First-principles data

* theta-Al2O3 (C2/m), vacancy of O next to a vacancy of O, charge +1, spin 1/2, on the O site with 3 Al at a mean 1.83 Å and the O site with 3 Al at a mean 1.79 Å, about C1 symmetry, nucleus: Al with 5 O at 1.83 to 1.96 Å, 3.23 Å from the atom with the most spin: r²SCAN on HSE06 geometries (remark: this charge is never the stable one) ²⁷Al nuclear quadrupole coupling constant (NQCC) 6.90 MHz, Voronoi atomic spin population ρ 0.058 electrons
* wurtzite AlN (P63mc, no. 186), Fe substitutional on Al, charge -1, spin 2, about Cs symmetry, nucleus: Al with 4 N at 1.84 to 1.91 Å, 3.09 Å from the atom with the most spin: r²SCAN on HSE06 geometries ²⁷Al nuclear quadrupole coupling constant (NQCC) -4.24 MHz, Voronoi atomic spin population ρ 0.005 electrons